[LDA] W3MoTe8 (Pm, monoclinic), As substitutional on Te (site 8 of 8), 1 out of 16: density of states within about 0.4 eV of the Fermi level = 0.313 states/eV per atom
[PET-OMat-S (machine-learned potential)] PtCdAl4 (R-3m, rhombohedral): energy of formation = -0.35 eV per atom
[SevenNet-0+D3(BJ) (machine-learned potential)] antiperovskite Y3TlC (Pm-3m), neutral C vacancy, 40-atom cell, from the pure elements: defect formation energy = 1.92 eV
[PBE] Ti8C5 (R-3m), Hf substituting for Ti (3-fold site), 1 in 16: substitution energy = 0.12 eV
[r²SCAN] AlN (Fm-3m), (001) surface, 4.0 Å film: ionization potential = 5.09 eV [measured: AlN (P63mc): ionisation energy = 9.5 eV (air-exposed epitaxial film, unchanged after sputter and anneal, synchrotron ARUPS)]
[PET-OMAD-S (machine-learned potential)] InBiBr6, nanosheet (remark: doubtful: the cell and its end members may not have kept one structure): energy of mixing from BiBr3 and InBr3 as such sheets = 3.859 meV/atom
[LDA] B20 NiSi (P213), (001) surface, 4.5 Å film (remark: doubtful: it includes the strain energy of another functional's geometry): surface energy = 1.50 J/m²
[PW91] HfTiN2 (Pmmn): density of states within about 0.4 eV of the Fermi level = 0.355 states/eV per atom